DFT results

| Formula | Space group | Functional | Remark | Result |
|---|---|---|---|---|
| CaTe | Pm-3m, no. 221 | DFT (r2SCAN) | without LO-TO splitting | highest optical phonon frequency at Γ 78 cm⁻¹ |
| Ca4AgZn | P4/mmm | PET-OMat-S (machine-learned potential) | - | c44 16.32 GPa; Poisson's ratio (Voigt–Reuss–Hill average) 0.258; polycrystalline longitudinal sound velocity 3.796 km/s; aggregate shear-wave velocity VS 2.167 km/s; ΘD (elastic) 228.7 K |